Calculated properties

dissociation of adsorbed CCCC into 2 adsorbed C2 on Ir(111)
functional: RPBE//rev-vdW-DF2
remark: not checked against measurements
reaction energy (each species adsorbed separately): 0.09 eV

dissociation step *CHCCH → *CHC + *CH on the (111) facet of Rh
functional: r²SCAN+rVV10//rev-vdW-DF2
remark: not checked against measurements; the slab's lower magnetic state isn't used
reaction energy (each species adsorbed separately): -0.15 eV

La2Si2O7 (amorphous), reaction La-O + H2O → La-OH + H-O of one molecule with one La-O bond, at one 2.16 Å bond picked for a low transition state, with the attacked La bonded to 6 O, and the leaving O to 3 La at angles of 127° and 138° to the bond
functional: rev-vdW-DF2 on r²SCAN+rVV10 geometries
remark: the same calculation in r2SCAN+rVV10 missed its lab check on reaction energies; a learned potential made the glass; other bonds change too; the search is unsure in glasses with a metal; the attacked bond doesn't fully break
reaction energy (from the free gas and the empty glass, negative if favourable): -0.89 eV

a-Al2O3 (7.2 OH/nm²), reaction O-H* + Hf(NMe2)4 → O-Hf(NMe2)3* + HNMe2 (Hf(NMe2)4 = tetrakis(dimethylamido)hafnium) at a full inhibitor layer of acetylacetone (enol) (bound by Hacac + OH* → C5H7O2* + H2O; 3.6 per nm²), 1.11 nm² cell
functional: rev-vdW-DF2//r²SCAN+rVV10
remark: not checked against measurements; one patch of a glass that a learned potential made; the slab has a lower form
reaction energy (from the separated reactants to the separated products): 0.44 eV

a-SiO2 (4.1 OH/nm²), reaction Mo(cht)(CO)3 → Mo(cht)(CO)2* + CO (Mo(cht)(CO)3 = tricarbonyl(cycloheptatriene)molybdenum) at a full inhibitor layer of butylphosphonic acid (bound by BuPO3H2 + OH* → PC4H10O3* + H2O; 3.4 per nm²), less one molecule per cell,, 1.45 nm² cell
functional: optB88-vdW//r²SCAN+rVV10
remark: not checked against measurements; a spectator ligand has slipped on or left its metal; one patch of a glass that a learned potential made; the slab has a lower form
reaction energy (from the separated reactants to the adsorbed products): 0.99 eV
reaction energy (from the separated reactants to the separated products): 1.21 eV

MoF6* + SiCl3* → MoF5* + SiCl3F* step on the (112) surface of tetragonal MoSi2 with Si termination
functional: rev-vdW-DF2
remark: this method puts whole depositions too far uphill
reaction energy (each species adsorbed separately): 0.02 eV

Cu2O(100) with 5.6×10¹⁴ cm⁻² bridging OH (copper native oxide model), reaction Hf(OiPr)4 → Hf(OiPr)3* + OiPr* (with further changes of bonds; Hf(OiPr)4 = tetraisopropoxohafnium), 1.43 nm² cell
functional: HSE06-D3(BJ)//r²SCAN+rVV10
remark: not checked against measurements; other bonds change too
reaction energy (from the separated reactants to the adsorbed products, with the surface annealed): -1.74 eV

hydrogenated amorphous silicon carbonitride (SiCN:H) with 39% H (modelled as Si36N22C28H54), reaction Si-CH3 + HBr → Si-Br + CH4 of one molecule with one Si-CH3 bond, at one 1.87 Å bond picked for a low transition state, with the attacked Si bonded to 1 N and 3 C, and the leaving C to 3 H and 1 Si at angles of 111°, 111° and 112° to the bond
functional: r²SCAN+rVV10
remark: this method missed its lab check on reaction energies; the glass is a bond-switching model
reaction energy (from the free gas and the empty glass, with the by-product removed to the gas, negative if favourable): -1.34 eV

the reaction Rh(cyclo[CCHCHCHCH])(C2H4)2* → Rh(C2H4)2* + cyclo[CCHCHCHCH]* on Si-terminated MnP-type RhSi(011) (axes b < a < c)
functional: optB88-vdW//rev-vdW-DF2
remark: this method puts whole depositions too far uphill
reaction energy (each species adsorbed separately): -0.42 eV

dissociation of adsorbed CH3C(C)C(C)CHCHCC into adsorbed CH2C(C)C(C)CHCHCC and H on Ru(0001)
functional: rev-vdW-DF2
remark: not checked against measurements
reaction energy (each species adsorbed separately): -0.12 eV

CH3NCH2(ads) → CH3NCH(ads) + H(ads) on CoSi(100) with mixed Co/Si termination
functional: rev-vdW-DF2
remark: not checked against measurements
reaction energy (each species adsorbed separately): 0.34 eV

decomposition of surface-bound Si2H6 to surface-bound SiH3SiH2 and H on Mo(110) with 5.3 coadsorbed Cl atoms per nm², 1.12 nm² cell
functional: r²SCAN+rVV10//rev-vdW-DF2
remark: not checked against measurements; an adsorbate has partly split; it may split as it lands; the layer rearranges into a higher form than its reference, and a lower one may exist; an adsorbed state may be short-lived
reaction energy (each species adsorbed separately): 0.08 eV

reaction Zr(cyclo[CCHCHCHCH])(N(CH3)2)3* → Zr(N(CH3)2)3* + cyclo[CCHCHCHCH]* on Si-terminated ZrSi2(021) (axes c < a < b)
functional: RPBE//rev-vdW-DF2
remark: this method puts whole depositions too far uphill
reaction energy (each species adsorbed separately): -0.07 eV

reaction CuCl* + BH2* → Cu* + BH2Cl* on Cu(111)
functional: RPBE//rev-vdW-DF2
remark: this method puts whole depositions too far uphill
reaction energy (each species adsorbed separately): -0.03 eV

the reaction SiH2I2* → SiH2I* + I* on Ru/Si-terminated CsCl-type RuSi(110)
functional: optB88-vdW//rev-vdW-DF2
remark: not checked against measurements
reaction energy (each species adsorbed separately): -0.76 eV

CH3CHCH2N(CH3)CH3(ads) → CH3N(CH3)CH2CHCH2(ads) + H(ads) on NiSi(111) with mixed Ni/Si termination
functional: rev-vdW-DF2
remark: not checked against measurements
reaction energy (each species adsorbed separately): -0.13 eV

P-doped silica glass (PSG, atomic P/Si = 1/8, Si32P4O74 supercell), reaction Si-O + HF → Si-F + H-O of one molecule with one Si-O bond, at one 1.63 Å bond picked for a low transition state, with the attacked Si bonded to 4 O, and the leaving O to 2 Si at an angle of 127° to the bond
functional: r²SCAN+rVV10
remark: this method missed its lab check on reaction energies; the glass is a bond-switching model
reaction energy (from the free gas and the empty glass, negative if favourable): -0.52 eV

clean (110) surface of tungsten, reaction LaCp3 → C15H14La* + H* (by C-H scission; LaCp3 = tris(cyclopentadienyl)lanthanum), 1.13 nm² cell
functional: rev-vdW-DF2//r²SCAN+rVV10
remark: not checked against measurements
reaction energy (from the separated reactants to the adsorbed products, with the surface annealed): -4.09 eV

carbon-depositing step CNH2* → NH2* + C* on mixed aluminum/nickel-terminated NiAl(110)
functional: rev-vdW-DF2
remark: not checked against measurements
reaction energy (each species adsorbed separately): -0.30 eV

H loss from adsorbed Mo(NH2)Cl to give Mo(NH)Cl* and H* on β-Mo2N(001) with Mo/N termination
functional: RPBE//rev-vdW-DF2
remark: this method puts whole depositions too far uphill; the program warned about an electronic state
reaction energy (each species adsorbed separately): 0.00 eV

Ta(NH3)I(ads) → Ta(NH3)(ads) + I(ads) on ε-TaN(10-11) (N termination)
functional: r²SCAN+rVV10//rev-vdW-DF2
remark: this method puts whole depositions too far uphill
reaction energy (each species adsorbed separately): 0.01 eV

otherwise hydrogen-terminated Si(001)-2×1 surface, reaction SnCl2(g) → SnCl2* (addition to dangling bonds; the Sn atom bridges the two sites) at the two atoms of one dimer (bare Si and bare Si), 2.36 nm² cell
functional: rev-vdW-DF2//r²SCAN+rVV10
remark: not checked against measurements
reaction energy (from the separated reactants to the product): -1.25 eV

CHNH* → CH* + NH* on Al-terminated Al3Ti(110)
functional: rev-vdW-DF2
remark: not checked against measurements
reaction energy (each species adsorbed separately): -1.11 eV

elementary step RhH(PF3)3* → RhH(PF3)2* + PF3* on RhAl(110) with mixed Al/Rh termination
functional: r²SCAN+rVV10//rev-vdW-DF2
remark: this method puts whole depositions too far uphill
reaction energy (each species adsorbed separately): -0.75 eV

amorphous Si3N4 surface terminated with 4.3 NH2 and 4.3 NH per nm², etch step (*N)2Si(OH)2 + H2O(g) → (*N)Si(OH)3 + *NH (H2O breaking the Si-N back bond; once the site has reacted with 1 H2O), at the Si that starts bonded to O at 1.63, O at 1.66, N at 1.75 and N at 1.79 Å, whose 1.75 Å bond breaks, 1.16 nm² cell
functional: rev-vdW-DF2//r²SCAN+rVV10
remark: not checked against measurements; its edge-sharing tetrahedra may be unusually reactive; one patch of a glass that a learned potential made; one site of one small amorphous model; the surface is metastable, as it has a lower form
reaction energy (from the separated reactants to the product): 0.24 eV

N(CH3)2(ads) → CH3NCH2(ads) + H(ads) on TiN(100) with mixed N/Ti termination
functional: rev-vdW-DF2
remark: not checked against measurements
reaction energy (each species adsorbed separately): 1.05 eV

elementary step Al(CH3)2* → Al(CH3)* + CH3* on IrAl(110) with mixed Al/Ir termination
functional: rev-vdW-DF2
remark: this method puts whole depositions too far uphill
reaction energy (each species adsorbed separately): -0.39 eV

otherwise clean Ge(001)-2×1 with in-plane strain ε∥ = −1.5%, reaction PH2* → PH* + H* (decomposition of an adsorbed fragment; the group's H moves to a surface Ge atom that is two bonds from its site, and its P atom bonds to a surface Ge atom that is two bonds from its site) at the two atoms of one dimer (Ge-PH2 and Ge-H), 2.48 nm² cell
functional: RPBE//r²SCAN+rVV10
remark: not checked against measurements; a state with two lone dangling bonds may have a lower, spin-polarized form
reaction energy: 0.76 eV

F transfer from Al(CH3CH(CH2)CH3)2F* to the Al-terminated γ-TiAl(110) surface to give Al(CH3CH(CH2)CH3)2* and F*
functional: rev-vdW-DF2
remark: this method puts whole depositions too far uphill
reaction energy (each species adsorbed separately): 0.41 eV

a-TiO2 (4.1 OH/nm²), reaction [C2H5O]* + MoO2Cl2 → Cl* + [C2H5O]MoO2Cl at a full inhibitor layer of ethanol (bound by EtOH + OH* → C2H5O* + H2O; 4.1 per nm²), 1.46 nm² cell
functional: r²SCAN+rVV10
remark: not checked against measurements; in the adsorbed product the ligand only bridges to the surface; one patch of a glass that a learned potential made
reaction energy (from the separated reactants to the adsorbed products): -1.07 eV

reaction Co(Me-amd)* → Co* + Me-amd* on Si-terminated CoSi2(111), Me-amd: N,N'-dimethylacetamidinate
functional: rev-vdW-DF2
remark: this method puts whole depositions too far uphill
reaction energy (each species adsorbed separately): 0.31 eV

OSG (SiCOH) with two methyl groups per three Si atoms (modeled as Si27C18O45H54), reaction Si-O + H2O → Si-OH + H-O of one molecule with one Si-O bond, at one 1.64 Å bond picked for a low product, with the attacked Si bonded to 3 O and 1 C, and the leaving O to 2 Si at an angle of 140° to the bond
functional: r²SCAN on r²SCAN+rVV10 geometries
remark: the same calculation in r2SCAN+rVV10 missed its lab check on reaction energies; the glass is a bond-switching model
reaction energy (from the free gas and the empty glass, negative if favourable): -0.33 eV